The (0001) surface of Pt3Te2 [R32] (10.6 Å film) was studied in hybrid DFT (HSE06) (remark: doubtful: it includes the strain energy of another functional's geometry), where its γ<sub>surf</sub> equals 1.04 J/m2.